Relaxed structures from a DFT study of a Si vacancy near the interface of Al2O3 on 4H-SiC(0001)

They can include metastable forms and reference structures, such as a clean host or a free molecule. Learned potentials proposed many of the starting structures, and made any amorphous part.

A periodic cell (Al50C75H4O81Si74, charge -4), relaxed in r2SCAN:
284
Lattice="11.0974 0 0 -0.4268 11.0892 0 0.2194 0.2714 24.2736" pbc="T T T"
C 8.163 0.782 0.111
C 10.315 3.067 0.208
C 7.301 3.733 0.192
C 4.27 4.426 0.162
C 6.471 6.643 0.204
C 0.42 8.19 0.203
C 5.567 9.614 0.17
C 0.039 0.076 0.284
C 5.163 1.505 0.305
C 3.412 7.508 0.273
C 8.661 8.897 0.251
C 2.57 10.467 0.271
C 2.2 2.324 0.368
C 1.281 5.224 0.363
C 9.449 5.966 0.414
Si 6.472 0.252 0.804
Si 8.595 2.508 0.785
Si 5.598 3.259 0.84
Si 4.727 6.18 0.763
Si 6.877 8.388 0.787
Si 0.448 1.827 0.881
Si 7.719 5.436 0.891
Si 1.691 7.004 0.868
Si 3.909 9.199 0.903
Si 0.86 9.885 0.88
Si 8.986 10.668 0.855
Si 3.48 1.062 0.977
Si 2.628 4.044 0.997
Si 10.698 4.727 1.046
Si 9.9 7.686 0.99
C 6.47 0.291 2.712
C 8.603 2.515 2.71
C 5.604 3.265 2.738
C 4.736 6.221 2.695
C 6.907 8.431 2.7
C 9.025 10.66 2.745
C 3.474 1.053 2.816
C 0.494 1.797 2.769
C 2.621 4.02 2.838
C 7.733 5.464 2.771
C 1.753 6.96 2.768
C 9.885 7.697 2.834
C 3.891 9.201 2.769
C 0.917 9.919 2.765
C 10.723 4.734 2.871
Si 1.761 0.552 3.428
Si 9.874 1.297 3.401
Si 6.897 2.024 3.37
Si 3.918 2.784 3.443
Si 9.001 4.231 3.433
Si 6.022 4.993 3.393
Si 3.053 5.754 3.425
Si 8.164 7.197 3.409
Si 5.189 7.945 3.367
Si 2.191 8.687 3.42
Si 10.305 9.434 3.424
Si 7.32 10.158 3.384
Si 4.349 10.907 3.423
Si 0.916 3.504 3.47
Si 0.067 6.472 3.469
C 1.777 0.555 5.305
C 9.89 1.301 5.287
C 6.902 2.036 5.259
C 3.921 2.777 5.314
C 0.931 3.506 5.336
C 9.027 4.25 5.304
C 6.036 5.003 5.279
C 3.065 5.741 5.309
C 0.082 6.47 5.334
C 8.18 7.209 5.283
C 5.195 7.953 5.263
C 2.207 8.688 5.299
C 10.322 9.436 5.295
C 7.329 10.165 5.264
C 4.347 10.91 5.291
Si 6.484 0.312 5.945
Si 8.599 2.526 5.941
Si 5.638 3.273 5.938
Si 7.75 5.49 5.936
Si 4.773 6.241 5.949
Si 9.888 7.71 5.941
Si 6.906 8.447 5.929
Si 3.919 9.189 5.946
Si 9.033 10.662 5.935
Si 3.494 1.045 5.953
Si 0.498 1.779 5.966
Si 2.645 4.009 5.962
Si 10.74 4.74 5.963
Si 1.792 6.969 5.967
Si 0.931 9.919 5.956
C 6.492 0.317 7.788
C 3.502 1.048 7.81
C 0.515 1.78 7.839
C 8.61 2.538 7.795
C 5.652 3.287 7.796
C 2.655 4.007 7.833
C 10.756 4.742 7.829
C 7.77 5.501 7.8
C 4.782 6.249 7.826
C 1.808 6.963 7.839
C 9.903 7.712 7.803
C 6.92 8.447 7.781
C 3.924 9.199 7.81
C 0.946 9.912 7.827
C 9.048 10.661 7.786
Si 8.609 8.953 8.445
Si 8.188 0.803 8.5
Si 5.23 1.546 8.496
Si 2.243 2.271 8.488
Si 10.309 3.004 8.473
Si 7.353 3.78 8.459
Si 4.374 4.51 8.467
Si 1.371 5.236 8.475
Si 9.474 5.993 8.452
Si 6.5 6.738 8.477
Si 3.518 7.496 8.509
Si 0.513 8.185 8.464
Si 5.652 9.688 8.508
Si 2.66 10.428 8.486
Si 10.748 11.131 8.479
C 8.358 0.85 10.26
C 5.127 1.683 10.263
C 10.329 3.036 10.347
C 4.365 4.552 10.349
C 9.497 6.008 10.315
C 6.529 6.691 10.35
C 0.523 8.161 10.346
C 8.625 8.952 10.311
C 5.635 9.524 10.267
C 2.224 2.288 10.393
C 7.371 3.801 10.356
C 1.375 5.228 10.368
C 3.483 7.498 10.417
C 2.671 10.445 10.392
C -0.292 11.096 10.358
Si 0.509 1.765 10.916
Si 8.589 2.475 10.892
Si 5.655 3.26 10.875
Si 2.669 4.016 10.937
Si 9.881 7.737 10.941
Si 9.008 10.702 10.913
Si 3.609 1.1 10.961
Si 10.743 4.749 10.954
Si 7.819 5.526 11.023
Si 4.808 6.269 10.959
Si 1.801 6.937 10.975
Si 6.888 8.471 10.963
Si 4.041 9.271 10.976
Si 0.98 9.871 10.977
H 0.563 1.707 12.387
O 10.638 4.729 12.546
H 4.782 6.221 12.454
O 8.493 2.55 12.59
O 5.654 3.296 12.576
O 2.783 4.043 12.633
O 9.747 7.879 12.6
O 6.93 8.282 12.574
O 4.085 9.515 12.616
O 0.906 9.559 12.614
O 9.124 10.739 12.572
O 3.831 1.216 12.685
O 8.028 5.679 12.668
O 1.833 6.846 12.657
Al 4.619 11.02 13.364
Al 4.1 3.054 13.537
Al 8.117 7.413 13.512
O 6.63 0.694 13.594
Al 9.401 4.047 13.611
Al 6.909 2.469 13.663
Al 10.139 9.411 13.66
Al 9.714 1.006 13.841
Al 1.782 8.389 13.803
Al 2.519 5.467 13.909
O 10.474 2.622 14.075
O 10.659 11.051 14.341
O 7.774 3.741 14.626
O 8.654 8.919 14.585
O 3.929 4.572 14.694
O 2.491 9.912 14.695
O 5.069 2.307 14.807
O 2.747 7.09 14.793
O 0.257 8.5 14.809
Al 1.175 11.096 14.925
O 2.078 1.69 15.037
O 1.285 4.567 15.005
O 9.775 5.189 15.045
Al 0.756 2.826 15.092
O 8.6 0.97 15.15
O 7.624 6.814 15.222
O 4.893 10.65 15.236
Al 6.708 11.261 15.485
Al 7.98 5.138 15.692
Al 0.12 5.483 15.991
Al 3.667 9.619 16.067
Al 4.713 1.296 16.185
Al 8.068 8.414 16.166
Al 4.441 4.318 16.351
Al 2.8 7.131 16.538
O 10.929 2.403 16.639
Al 0.29 8.566 16.609
O 0.513 10.614 16.627
O 0.929 6.849 16.749
O 6.212 4.396 16.767
O 4.47 8.005 16.791
O 7.179 9.96 16.773
O 6.371 1.346 16.86
O 2.24 8.83 16.991
O 4.027 2.743 17.147
O 3.316 11.134 17.093
O 9.612 8.449 17.17
O 8.887 5.093 17.31
O 3.242 5.5 17.28
Al 11.226 0.901 17.481
Al 6.795 2.911 17.612
Al 9.986 3.565 17.743
O 0.314 4.665 17.654
O 7.23 7.433 17.702
Al 1.805 10.414 17.919
O 8.468 2.648 18.092
Al 5.576 7.787 18.152
Al 8.612 6.513 18.323
O 1.701 1.092 18.404
Al 1.854 5.143 18.388
Al 3.205 2.05 18.51
Al 7.024 10.338 18.542
O 9.561 11.224 18.509
O 0.49 9.085 18.67
O 5.462 9.478 18.865
Al 9.805 9.114 18.959
O 2.342 3.522 19.187
O 10.538 2.639 19.268
O 6.128 3.444 19.336
Al 9.076 1.47 19.377
O 9.758 7.275 19.43
O 2.595 10.025 19.438
O 7.291 0.811 19.534
O 4.526 1.173 19.491
O 5.32 6.456 19.49
O 8.086 9.346 19.566
O 8.101 5.521 19.74
O 1.648 6.41 19.68
Al 4.239 10.465 19.654
Al 1.708 8.398 19.834
Al 6.442 5.101 19.884
Al 0.968 2.804 20.064
Al 5.896 2.025 20.4
O 3.318 8.104 20.598
Al 9.385 6.286 20.897
O 10.137 9.715 20.92
O 1.473 1.358 21.046
Al 4.396 6.878 21.017
O 9.565 1.146 21.19
O 0.669 4.146 21.183
Al 1.481 5.783 21.407
Al 8.457 9.192 21.359
O 4.478 10.3 21.422
Al 11.107 0.259 21.479
O 1.307 9.056 21.536
O 4.41 2.551 21.602
O 3.405 5.46 21.59
O 10.978 6.817 21.726
O 8.238 7.401 21.691
O 7.174 2.328 21.778
O 6.422 5.136 21.751
O 5.687 7.861 21.838
O 9.223 4.682 21.998
Al 2.978 9.328 22.017
O 7.226 10.35 21.971
Al 2.961 1.446 22.097
Al 8.222 0.933 22.375
Al 7.629 3.946 22.494
Al 6.849 6.771 22.547
Al -0.049 8.488 22.541
Al 5.709 9.58 22.48
Al 3.933 4.056 22.603
Al 10.824 4.196 22.717
O 2.725 10.965 23.014
O 0.346 0.342 23.132
O 3.505 8.067 23.123
O 9.341 9.127 23.102
O 2.591 2.817 23.165
O 1.214 5.258 23.206
H 5.356 1.77 23.485
H 9.724 6.284 23.6

A periodic cell (Al50C75H4O81Si74, charge +2), relaxed in r2SCAN:
284
Lattice="11.0974 0 0 -0.4268 11.0892 0 0.2194 0.2714 24.2736" pbc="T T T"
C 8.172 0.782 0.121
C 10.319 3.063 0.223
C 7.308 3.73 0.215
C 4.276 4.422 0.175
C 6.478 6.64 0.224
C 0.433 8.19 0.208
C 5.58 9.614 0.177
C 0.053 0.075 0.29
C 5.169 1.5 0.316
C 3.422 7.496 0.277
C 8.673 8.899 0.253
C 2.582 10.46 0.289
C 2.208 2.319 0.379
C 1.285 5.217 0.372
C 9.453 5.963 0.429
Si 6.48 0.249 0.799
Si 8.6 2.505 0.788
Si 5.602 3.254 0.839
Si 4.734 6.172 0.761
Si 6.886 8.385 0.782
Si 8.995 10.667 0.847
Si 0.454 1.824 0.88
Si 7.723 5.433 0.9
Si 1.698 6.997 0.862
Si 3.919 9.191 0.898
Si 0.868 9.881 0.881
Si 3.488 1.055 0.983
Si 2.633 4.038 0.998
Si 10.699 4.723 1.049
Si 9.908 7.683 0.983
C 6.47 0.281 2.729
C 8.598 2.506 2.729
C 4.734 6.207 2.71
C 6.904 8.423 2.714
C 3.475 1.04 2.833
C 0.492 1.787 2.781
C 5.601 3.251 2.754
C 2.618 4.008 2.849
C 7.728 5.455 2.795
C 1.748 6.95 2.775
C 9.877 7.691 2.843
C 3.891 9.188 2.78
C 0.913 9.909 2.778
C 9.022 10.652 2.754
C 10.715 4.725 2.885
Si 1.758 0.541 3.413
Si 9.87 1.288 3.385
Si 6.892 2.012 3.361
Si 3.913 2.771 3.433
Si 8.994 4.22 3.428
Si 6.014 4.976 3.388
Si 3.046 5.743 3.411
Si 8.155 7.189 3.403
Si 5.184 7.929 3.354
Si 2.187 8.674 3.404
Si 10.297 9.425 3.409
Si 7.317 10.145 3.369
Si 4.349 10.893 3.413
Si 0.91 3.496 3.455
Si 0.058 6.463 3.454
C 1.769 0.538 5.312
C 9.877 1.288 5.296
C 6.891 2.014 5.285
C 3.905 2.757 5.325
C 0.916 3.497 5.337
C 9.009 4.234 5.326
C 6.019 4.971 5.301
C 3.046 5.725 5.312
C 0.058 6.46 5.337
C 8.153 7.197 5.307
C 5.178 7.928 5.276
C 2.194 8.671 5.305
C 10.301 9.424 5.307
C 7.319 10.145 5.285
C 4.345 10.89 5.319
Si 6.487 0.292 5.914
Si 3.481 1.028 5.927
Si 0.491 1.77 5.926
Si 8.591 2.509 5.915
Si 5.613 3.241 5.927
Si 2.626 3.996 5.933
Si 10.725 4.731 5.938
Si 7.725 5.472 5.922
Si 4.752 6.208 5.925
Si 1.767 6.949 5.937
Si 9.864 7.695 5.919
Si 6.872 8.428 5.917
Si 3.904 9.159 5.919
Si 0.915 9.899 5.919
Si 9.02 10.654 5.903
C 6.505 0.292 7.84
C 3.487 1.018 7.828
C 0.501 1.768 7.82
C 8.599 2.526 7.829
C 5.616 3.226 7.841
C 2.629 3.987 7.827
C 10.728 4.734 7.83
C 7.731 5.48 7.815
C 4.754 6.2 7.827
C 1.766 6.94 7.83
C 9.86 7.699 7.805
C 6.859 8.437 7.827
C 3.898 9.162 7.829
C 0.917 9.885 7.811
C 9.036 10.65 7.811
Si 8.214 0.804 8.448
Si 5.206 1.478 8.445
Si 2.215 2.262 8.438
Si 10.316 3.005 8.428
Si 7.311 3.77 8.447
Si 9.438 5.979 8.437
Si 3.472 7.428 8.45
Si 0.473 8.161 8.442
Si 8.571 8.922 8.42
Si 2.607 10.386 8.448
Si -0.341 11.123 8.415
Si 4.338 4.467 8.451
Si 1.345 5.213 8.453
Si 6.455 6.706 8.463
Si 5.592 9.683 8.46
C 10.298 2.977 10.323
C 9.442 6.004 10.314
C 0.462 8.141 10.342
C 8.527 8.976 10.3
C 10.745 11.121 10.305
C 5.262 1.334 10.364
C 2.227 2.261 10.355
C 7.309 3.764 10.36
C 4.354 4.416 10.354
C 1.34 5.185 10.361
C 6.451 6.739 10.362
C 3.46 7.405 10.356
C 5.528 9.817 10.399
C 2.569 10.383 10.366
Si 9.028 10.675 10.821
Si 0.502 1.754 10.917
Si 8.581 2.521 10.852
Si 10.699 4.744 10.943
Si 3.434 1.002 10.986
Si 5.639 3.175 10.97
Si 2.635 3.983 10.963
Si 7.782 5.557 11.043
Si 4.77 6.177 10.968
Si 1.739 6.896 10.977
Si 9.837 7.731 10.961
Si 6.839 8.487 11.042
Si 3.805 9.118 10.978
Si 0.877 9.842 10.966
C 5.421 11.186 11.028
O 5.548 11.223 12.313
H 0.537 1.702 12.387
O 8.31 2.289 12.449
O 8.846 10.908 12.387
O 10.599 4.718 12.525
H 4.729 6.155 12.458
O 3.595 1.1 12.647
O 5.587 3.143 12.628
O 2.753 3.992 12.642
O 1.813 6.844 12.637
O 9.708 7.921 12.609
O 6.872 8.317 12.628
O 3.687 9.181 12.623
O 0.85 9.63 12.605
O 8.014 5.711 12.673
Al 4.123 10.747 13.501
Al 3.929 2.863 13.618
Al 8.074 7.452 13.583
Al 9.484 1.079 13.672
Al 9.381 4.265 13.693
Al 1.978 8.445 13.704
Al 6.895 2.456 13.796
Al 10.204 9.348 13.76
Al 2.53 5.418 13.948
O 10.247 2.666 14.064
O 10.443 11.107 14.263
O 7.87 1.038 14.539
O 5.115 1.919 14.633
O 7.764 3.832 14.552
O 8.68 8.923 14.614
O 2.658 10.157 14.584
O 3.907 4.38 14.745
O 2.856 7.08 14.74
O 1.995 1.752 14.772
O 0.448 8.692 14.806
Al 1.052 11.126 14.847
O 1.22 4.579 14.95
Al 0.638 2.844 15.007
O 9.76 5.338 15.066
O 5.14 10.41 15.053
O 7.569 6.841 15.234
Al 6.647 11.171 15.747
Al 7.888 5.168 15.768
Al 0.133 5.527 16.016
Al 3.822 9.615 16.067
Al 8.12 8.395 16.236
Al 4.739 1.42 16.276
Al 4.436 4.421 16.431
Al 2.841 7.179 16.507
O 10.917 2.406 16.576
Al 0.365 8.614 16.65
O 0.563 10.745 16.574
O 6.248 4.379 16.726
O 0.993 6.894 16.689
O 4.521 8.013 16.825
O 2.299 8.913 16.823
O 6.407 1.39 16.872
O 7.334 10.019 16.875
O 3.478 11.136 16.979
O 9.684 8.456 17.145
O 4.056 2.806 17.152
O 8.878 5.078 17.316
O 3.257 5.549 17.273
Al 0.218 1.008 17.593
O 0.339 4.702 17.644
Al 6.849 2.948 17.715
Al 10.029 3.578 17.742
O 7.276 7.444 17.71
Al 1.912 10.483 17.82
O 8.531 2.639 18.102
Al 5.615 7.784 18.22
O 1.863 1.13 18.344
Al 1.87 5.194 18.423
Al 8.643 6.498 18.37
O 9.64 11.205 18.52
Al 3.283 2.15 18.607
O 0.566 9.092 18.584
Al 7.103 10.318 18.675
O 5.525 9.492 18.876
Al 9.882 9.114 18.985
O 10.683 2.547 19.159
O 2.376 3.583 19.214
O 2.682 10.015 19.314
Al 9.143 1.444 19.397
O 6.15 3.471 19.353
O 9.822 7.26 19.426
O 7.362 0.82 19.534
O 4.603 1.194 19.463
O 5.348 6.468 19.52
O 8.159 9.298 19.601
O 1.684 6.46 19.682
Al 4.291 10.471 19.677
O 8.13 5.518 19.764
Al 1.77 8.446 19.823
Al 6.469 5.128 19.954
Al 1.012 2.842 20.114
Al 5.911 2.055 20.46
O 3.374 8.156 20.598
Al 9.431 6.296 20.928
O 10.189 9.72 20.916
O 1.524 1.368 21.029
Al 4.408 6.908 21.07
O 9.623 1.18 21.19
O 0.649 4.187 21.17
Al 1.497 5.818 21.428
Al 8.51 9.189 21.401
O 4.504 10.342 21.438
Al 11.159 0.264 21.485
O 1.352 9.116 21.511
O 4.418 2.559 21.596
O 3.411 5.477 21.6
O 11.023 6.851 21.739
O 8.277 7.403 21.714
O 7.203 2.342 21.787
O 6.439 5.149 21.787
O 5.722 7.889 21.856
O 9.243 4.696 22.018
Al 3.015 9.338 22.048
O 7.27 10.371 21.961
Al 2.983 1.439 22.129
Al 8.264 0.951 22.378
Al 7.653 3.96 22.52
Al -0.001 8.519 22.536
Al 5.753 9.611 22.481
Al 3.935 4.069 22.612
Al 6.878 6.791 22.568
Al 10.835 4.197 22.733
O 2.752 10.959 23.041
O 0.39 0.362 23.139
O 3.505 8.032 23.12
O 9.375 9.154 23.109
O 2.604 2.815 23.177
O 1.224 5.244 23.216
H 5.362 1.764 23.495
H 9.722 6.281 23.614

A periodic cell (Al50C75H4O81Si74, charge +2), relaxed in r2SCAN:
284
Lattice="11.0974 0 0 -0.4268 11.0892 0 0.2194 0.2714 24.2736" pbc="T T T"
C 8.163 0.78 0.122
C 10.308 3.062 0.223
C 7.298 3.729 0.217
C 4.265 4.421 0.177
C 6.469 6.639 0.227
C 0.424 8.191 0.206
C 5.572 9.612 0.18
C 0.042 0.074 0.296
C 5.157 1.499 0.317
C 3.413 7.493 0.281
C 8.663 8.898 0.257
C 2.573 10.458 0.292
C 2.198 2.318 0.378
C 1.274 5.217 0.376
C 9.441 5.962 0.431
Si 6.469 0.248 0.8
Si 8.588 2.503 0.791
Si 5.59 3.253 0.839
Si 4.724 6.171 0.763
Si 6.877 8.383 0.788
Si 0.441 1.823 0.882
Si 7.713 5.431 0.905
Si 1.686 6.997 0.864
Si 3.908 9.188 0.9
Si 0.856 9.879 0.885
Si 8.982 10.665 0.855
Si 3.474 1.054 0.984
Si 2.62 4.038 0.999
Si 9.898 7.682 0.984
Si 10.685 4.722 1.052
C 6.448 0.28 2.731
C 8.578 2.502 2.733
C 4.717 6.206 2.712
C 6.887 8.421 2.72
C 3.451 1.041 2.832
C 0.469 1.785 2.784
C 5.581 3.25 2.755
C 7.711 5.451 2.799
C 1.729 6.949 2.779
C 9.861 7.688 2.845
C 3.872 9.185 2.781
C 0.893 9.906 2.784
C 9 10.649 2.762
C 2.596 4.007 2.851
C 10.695 4.722 2.888
Si 1.733 0.54 3.415
Si 9.845 1.284 3.394
Si 6.869 2.011 3.364
Si 3.891 2.772 3.43
Si 8.974 4.213 3.436
Si 5.996 4.976 3.388
Si 3.026 5.742 3.412
Si 8.14 7.185 3.406
Si 5.167 7.928 3.355
Si 2.167 8.672 3.41
Si 10.276 9.422 3.418
Si 7.292 10.146 3.379
Si 4.322 10.892 3.408
Si 0.888 3.493 3.458
Si 0.039 6.458 3.46
C 1.734 0.538 5.315
C 9.842 1.281 5.306
C 6.853 2.014 5.289
C 3.876 2.761 5.323
C 0.888 3.49 5.34
C 8.981 4.219 5.336
C 5.996 4.973 5.303
C 3.023 5.725 5.312
C 0.036 6.45 5.344
C 8.136 7.19 5.308
C 5.158 7.929 5.277
C 2.171 8.67 5.315
C 10.272 9.419 5.314
C 7.279 10.15 5.299
C 4.299 10.89 5.308
Si 6.422 0.298 5.914
Si 3.444 1.035 5.914
Si 0.452 1.766 5.934
Si 8.552 2.494 5.938
Si 5.581 3.248 5.921
Si 2.594 3.999 5.931
Si 10.696 4.72 5.949
Si 7.706 5.465 5.927
Si 4.728 6.212 5.922
Si 1.744 6.946 5.944
Si 9.846 7.688 5.927
Si 6.858 8.421 5.917
Si 3.885 9.159 5.92
Si 0.885 9.898 5.927
Si 8.986 10.646 5.923
C 6.391 0.304 7.838
C 3.421 1.036 7.822
C 0.446 1.761 7.826
C 5.572 3.258 7.845
C 2.59 3.994 7.825
C 10.692 4.711 7.841
C 7.711 5.466 7.821
C 4.729 6.213 7.823
C 1.747 6.938 7.837
C 9.85 7.683 7.812
C 6.858 8.423 7.819
C 3.89 9.166 7.836
C 0.886 9.889 7.82
C 8.975 10.641 7.823
C 8.532 2.482 7.855
Si 5.107 1.544 8.445
Si 2.146 2.277 8.434
Si 4.289 4.498 8.441
Si 9.42 5.966 8.448
Si 8.571 8.904 8.44
Si 2.59 10.389 8.431
Si 10.698 11.117 8.434
Si 8.087 0.741 8.462
Si 10.247 2.976 8.45
Si 7.283 3.758 8.458
Si 1.305 5.213 8.461
Si 6.439 6.695 8.455
Si 3.453 7.441 8.455
Si 0.459 8.159 8.451
Si 5.606 9.666 8.455
C 2.168 2.284 10.348
C 10.203 2.93 10.339
C 4.276 4.496 10.35
C 9.436 5.976 10.324
C 8.584 8.897 10.326
C 2.631 10.421 10.329
C 10.702 11.101 10.325
C 7.929 0.639 10.4
C 7.276 3.756 10.375
C 1.303 5.199 10.37
C 6.446 6.693 10.355
C 3.47 7.467 10.359
C 0.482 8.154 10.351
C 5.679 9.765 10.393
Si 3.459 1.067 10.869
Si 0.44 1.739 10.916
Si 8.466 2.429 10.934
Si 10.66 4.7 10.949
Si 8.989 10.598 10.934
Si 5.584 3.376 10.973
Si 2.576 4.001 10.975
Si 4.745 6.236 10.974
Si 1.747 6.921 10.976
Si 9.868 7.693 10.982
Si 6.916 8.386 11.014
Si 3.914 9.192 10.966
Si 0.903 9.87 10.955
C 6.27 11.002 11.025
Si 7.778 5.534 11.055
O 6.274 0.256 12.185
H 0.5 1.696 12.388
O 3.743 1.105 12.508
O 10.589 4.675 12.532
H 4.717 6.183 12.464
O 8.391 2.443 12.578
O 5.568 3.102 12.58
O 2.724 3.985 12.648
O 1.834 6.87 12.637
O 9.752 7.896 12.633
O 6.916 8.29 12.609
O 3.809 9.251 12.602
O 0.911 9.681 12.594
O 9.06 10.734 12.558
O 8.003 5.689 12.681
Al 4.249 10.798 13.454
Al 8.128 7.453 13.589
Al 9.562 1.075 13.746
Al 3.773 2.765 13.68
Al 9.356 4.178 13.677
Al 1.978 8.47 13.7
Al 10.182 9.455 13.72
Al 6.913 2.45 13.786
Al 2.563 5.431 13.944
O 10.305 2.659 14.126
O 10.537 11.182 14.363
O 7.915 1.027 14.537
O 2.735 10.2 14.55
O 2.14 1.823 14.648
O 5.091 1.817 14.572
O 7.737 3.817 14.605
O 8.701 8.948 14.625
O 3.915 4.343 14.746
O 2.895 7.097 14.725
O 0.469 8.764 14.78
Al 1.149 11.14 14.837
O 1.256 4.601 14.948
Al 0.713 2.866 15.001
O 5.228 10.373 15.011
O 9.766 5.284 15.053
O 7.622 6.85 15.242
Al 6.696 11.16 15.743
Al 7.934 5.175 15.766
Al 0.139 5.536 15.995
Al 3.882 9.606 16.02
Al 8.157 8.405 16.239
Al 4.781 1.419 16.268
Al 4.457 4.427 16.43
Al 2.862 7.187 16.492
O 11.045 2.413 16.587
O 1.003 6.916 16.638
Al 0.395 8.638 16.62
O 0.662 10.788 16.57
O 6.448 1.413 16.836
O 6.257 4.398 16.751
O 4.557 8.009 16.815
O 2.34 8.921 16.786
O 7.366 10.025 16.89
O 3.552 11.118 16.959
O 4.078 2.799 17.137
O 9.722 8.488 17.138
O 8.91 5.08 17.321
O 3.271 5.556 17.265
Al 0.294 1.01 17.608
O 0.366 4.728 17.636
Al 6.895 2.96 17.701
Al 10.082 3.578 17.73
O 7.309 7.451 17.715
Al 1.984 10.48 17.807
O 8.582 2.631 18.069
Al 5.643 7.781 18.215
O 1.933 1.124 18.365
Al 1.896 5.197 18.424
Al 8.663 6.492 18.375
O 9.709 11.207 18.524
Al 3.331 2.162 18.617
O 0.606 9.094 18.57
Al 7.127 10.314 18.681
O 5.557 9.482 18.89
Al 9.919 9.115 18.973
O 10.722 2.551 19.154
O 2.407 3.59 19.216
O 6.186 3.467 19.348
O 2.728 9.999 19.302
Al 9.183 1.44 19.381
O 9.843 7.263 19.422
O 7.4 0.825 19.515
O 4.645 1.19 19.459
O 5.366 6.464 19.516
O 8.2 9.31 19.6
O 1.701 6.462 19.68
Al 4.326 10.466 19.683
O 8.149 5.517 19.767
Al 1.796 8.445 19.818
Al 6.488 5.127 19.951
Al 1.043 2.846 20.12
Al 5.937 2.059 20.459
O 3.391 8.149 20.605
Al 9.445 6.3 20.928
O 10.211 9.712 20.938
O 1.537 1.367 21.037
Al 4.424 6.9 21.067
O 9.638 1.18 21.183
O 0.661 4.19 21.17
Al 1.504 5.824 21.43
Al 8.522 9.19 21.401
O 4.513 10.343 21.445
Al 11.172 0.267 21.487
O 1.37 9.116 21.503
O 4.425 2.559 21.592
O 3.418 5.475 21.599
O 11.032 6.856 21.738
O 8.282 7.403 21.708
O 7.216 2.341 21.787
O 6.449 5.15 21.783
O 5.729 7.889 21.86
O 9.25 4.697 22.02
Al 3.027 9.332 22.05
O 7.275 10.373 21.954
Al 2.997 1.434 22.133
Al 8.277 0.949 22.375
Al 7.66 3.961 22.523
Al 0.001 8.534 22.524
Al 5.762 9.61 22.485
Al 3.934 4.067 22.614
Al 6.886 6.792 22.57
Al 10.84 4.194 22.733
O 2.751 10.954 23.044
O 0.378 0.355 23.145
O 3.502 8.025 23.125
O 9.366 9.153 23.114
O 2.605 2.811 23.177
O 1.223 5.243 23.218
H 5.352 1.762 23.496
H 9.711 6.279 23.617
